Calculated properties

a •Si≡C_3 centre near the polar-face 4H-SiC/SiO2 interface (0.8 Å into the 4H-SiC from interface 1, the Si face, (0001), of 4H-SiC against SiO2, total charge 0, reaction: among the atoms of Si-H + H2S, a step that breaks Si-H and S-H and forms Si-H, Si-S and O-H) was studied in r2SCAN+rVV10 (remark: one path at one site in one model; not checked against measurements), where its initial-state energy EIS referenced to the isolated neutral passivated dangling bond and H2S(g) equals 0.35 eV and its E_final − [E(isolated neutral passivated site) + E(H2S, gas)] equals 1.31 eV. Within r2SCAN+rVV10, a Si dangling bond (backed by three Si, a model of the Pb1 centre) near the interface of SiO2/Si(001) (0.6 Å into the Si from interface 2, total charge 0, reaction: Si-H + H2S → Si-SH + H2) (remark: one path at one site in one model; the reactants have a lower arrangement; not checked against measurements) is found to have an initial-state energy EIS referenced to the isolated neutral passivated dangling bond and H2S(g) of 0.61 eV.